DFT results

At the r2SCAN level, RbMgRhF6 (Imma) shows an abs(C_Q) for Mg of 7.94 MHz, a position of the highest-frequency peak in the magnesium NQR spectrum of 2.38 MHz, a principal EFG component V_zz at the Rh site of 5.62 ×10²¹ V/m² and a η_Q(Rh) of 0.20.
At the r2SCAN+rVV10 level, C₁₇H₁₀ClN₃O₂ (#2) shows an average volume per atom of 10 Å³ per atom.
According to r2SCAN+rVV10, Tl₃ScS₃ (#11) has an electron mass parallel to the b-axis of 0.24 m₀, an electron effective mass along a direction 12° from the reciprocal axis c* of 0.26 m₀ and a m_e* (12° from [100]) of 0.56 m₀.
According to r2SCAN+rVV10, K₃PaV₂Se₆ (#12) has an E_f of -1.4 eV/atom.
According to r2SCAN, Ba3Au4Al4 (I-43m) has a principal EFG component V_zz at the Ba site of -13.2 ×10²¹ V/m², a η_Q(Ba) of 0.00, an abs(C_Q) for Ba of 75.6 MHz, a position of the highest-frequency peak in the barium NQR spectrum of 37.8 MHz, a principal EFG component V_zz at the Al site of -0.57 ×10²¹ V/m² and a η_Q(Al) of 0.00.
At the r2SCAN level, Nb2Ni2Pd (P4/mbm) shows a reflectivity at 450 nm of 60 %, a reflectivity at 550 nm of 55 %, a reflectivity at 633 nm of 50 % and a reflectivity at 650 nm of 51 %.
At the r2SCAN+U level, BaMnFeF₇ (#15) shows a net magnetization of 0.0 μB/atom.
At the r2SCAN level, TiPd2Cu (I4/mmm) shows a titanium 3d occupation number per atom of 2.8, a band center ε_3d − E_F of occupied Ti states of -2.38 eV, a palladium 4d occupation number per atom of 9.3, a band center ε_4d − E_F of occupied Pd states of -3.68 eV, a copper 3d occupation number per atom of 9.7 and a band center ε_3d − E_F of occupied Cu states of -2.90 eV.
According to r2SCAN, La₂YSn₇ (#65) has an interband imaginary permittivity ε″ at 3 eV of 17 and an interband imaginary permittivity ε″ at 5 eV of 6.8.
According to r2SCAN, SrMgAl (#74) has a reflectivity at 450 nm of 55 %, a reflectivity at 550 nm of 62 %, a reflectivity at 633 nm of 64 % and a reflectivity at 650 nm of 64 %.
At the r2SCAN level, BaCaLa₂Pt (#123) shows a barium 5p occupation number per atom of 5.9, a band center ε_5p − E_F of occupied Ba states of -14.49 eV, a lanthanum 5d occupation number per atom of 2.3, a band center ε_5d − E_F of occupied La states of -1.53 eV, a lanthanum 4f occupation number per atom of 0.1 and a band center ε_4f − E_F of occupied La states of -2.16 eV.
According to r2SCAN, YMgGe (#139) has a mean imaginary part of the interband dielectric function from 800 to 2500 nm of 21.
According to r2SCAN, Ca2CuZn3Ge4 (P-4m2) has a volume-normalised absorption cross-section of a small spherical particle in water over 400–700 nm of 14 μm²/μm³ and a volume-normalised absorption cross-section of a small spherical particle in water over 700–1350 nm of 4.8 μm²/μm³.
According to r2SCAN, MnP-type cobalt monophosphide has a C11 of 381 GPa, a C12 of 125 GPa, a C13 of 115 GPa, a C22 of 335 GPa, a C23 of 137 GPa and a C33 of 328 GPa.
At the r2SCAN+U level, Li₂MnGeCl₆ (#146) shows a Li–Cl nearest-neighbor distance of 2.49 Å, a Mn–Cl nearest-neighbor distance of 2.52 Å and a Ge–Cl nearest-neighbor distance of 2.64 Å.
At the r2SCAN level, Cu₂IrIn (#123) shows an average volume per atom of 14 Å³ per atom.
At the r2SCAN + SOC level, CsBeP (#12) shows a spin-splitting energy ΔE (VB) of 0.00 meV, a valence-band linear Rashba/Dresselhaus spin-splitting coefficient of 0.00 eV Å, a conduction band spin-splitting energy of 0.00 meV and a k-linear conduction-band spin-splitting coefficient of 0.00 eV Å.
At the r2SCAN level, BaMgZnGa (#160) shows an abs(C_Q) for Mg of 9.14 MHz, a position of the highest-frequency peak in the magnesium NQR spectrum of 2.74 MHz, a principal EFG component V_zz at the Zn site of 3.11 ×10²¹ V/m², a η_Q(Zn) of 0.00, an abs(C_Q) for Zn of 9.17 MHz and a position of the highest-frequency peak in the zinc NQR spectrum of 2.75 MHz.
According to r2SCAN+rVV10, AgCuCdSiTe₄ (#82) has an average partial charge on silver by Bader partitioning of 0.11 e, an average partial charge on copper by Bader partitioning of 0.21 e, an average partial charge on cadmium by Bader partitioning of 0.60 e, an average partial charge on silicon by Bader partitioning of 0.85 e and an average partial charge on tellurium by Bader partitioning of -0.44 e.
According to r2SCAN, Pd₁₄AgSb (#123) has a shortest Pd–Pd distance of 2.77 Å, a Pd–Sb nearest-neighbor distance of 2.79 Å and a Pd–Ag nearest-neighbor distance of 2.80 Å.
At the r2SCAN level, Ca₂Pd₄InSn₃ (#115) shows a palladium 4d occupation number per atom of 9.4, a band center ε_4d − E_F of occupied Pd states of -3.31 eV, an indium 5s occupation number per atom of 1.2, a band center ε_5s − E_F of occupied In states of -5.75 eV, an indium 5p occupation number per atom of 2.3 and a band center ε_5p − E_F of occupied In states of -3.00 eV.
At the r2SCAN level, Sr₃LaAl₈ (#160) shows a Sr 4d partial density of states at the Fermi level per eV per Sr atom of 0.39, a La 5d partial density of states at the Fermi level per eV per La atom of 0.61, a La 4f partial density of states at the Fermi level per eV per La atom of 0.069 and an Al 3p partial density of states at the Fermi level per eV per Al atom of 0.28.
At the r2SCAN level, CuAgZn (#12) shows a reflectivity at 450 nm of 49 %, a reflectivity at 550 nm of 80 %, a reflectivity at 633 nm of 93 % and a reflectivity at 650 nm of 93 %.
According to r2SCAN, Sc₃PtC (#74) has a plasma energy ħω_p of 1.99 eV, a root-mean-square Fermi velocity of 1.68 ×10⁵ m/s, a bulk resistivity × electron mean free path of 24.8 ×10⁻¹⁶ Ω m², a minimum plasma energy ħω_p of 1.40 eV, a largest principal plasma frequency of 2.46 eV and a ρλ product along the best axis of 17.8 ×10⁻¹⁶ Ω m².
According to r2SCAN, Co₃FeSe₄ (#8) has a local magnetic moment on Fe of 3.14 μ_B.
According to r2SCAN + SOC, Ba₇H₁₂Cl₂ (#174) has a bandgap (r2SCAN, SOC included) of 3.81 eV.
At the r2SCAN level, YMg3Pd (P21/m) shows a L* value of 85, an a* value of -2, a b* (CIELAB color) of 4 and a CIELAB chroma C* of 5.
According to r2SCAN, B2 TaMo has a reflectivity at 450 nm of 49 %, a reflectivity at 550 nm of 50 %, a reflectivity at 633 nm of 54 % and a reflectivity at 650 nm of 55 %.
At the r2SCAN+rVV10 level, AgGeCl₃ (#161) shows an average volume per atom of 27 Å³ per atom.
At the r2SCAN level, Ni5SnB (P4/mmm) shows an average partial charge on nickel by Bader partitioning of -0.06 e, an average partial charge on tin by Bader partitioning of 0.59 e and an average partial charge on boron by Bader partitioning of -0.29 e.
At the r2SCAN level, Ti₁₂NiZn₃ (#123) shows an average partial charge on titanium by Bader partitioning of 0.58 e, an average partial charge on nickel by Bader partitioning of -2.06 e and an average partial charge on zinc by Bader partitioning of -1.62 e.
At the r2SCAN shifted to the HSE06 gap level, Ag₂HgCdF₈ (#22) shows a n_a(589 nm) of 1.92, a refractive index along the b axis at 589 nm of 1.67 and a refractive index for 589 nm light polarised parallel to the c-axis of 1.83.